Crystal  Space group  Case  Functional  Result
Sn2SeS3  -  neutral Sn-on-Se antisite in a sheet, 36-atom cell  HSE06@PBE  calculated width of the largest electronic gap close to EF 1.154 eV; calculated ε(lowest unoccupied) − ε(highest occupied) 1.154 eV
As2GeOSi  #9  -  GGA-PBEsol  K0 30 GPa